triclinic Cd2 O7 P2 (#2)
functional: r2SCAN meta-GGA
shear modulus: 35 GPa
tensile modulus: 90 GPa

rhombohedral Ag1 C1 F3 O3 S1 (#148)
functional: r2SCAN+rVV10
shear modulus: 6 GPa
tensile modulus: 16 GPa

orthorhombic Ca1 Cd1 Pt1 (#62)
functional: r2SCAN+rVV10
shear modulus: 28 GPa
tensile modulus: 74 GPa

beta-SrSi2 (#141)
functional: r2SCAN meta-GGA
shear modulus: 42 GPa
tensile modulus: 101 GPa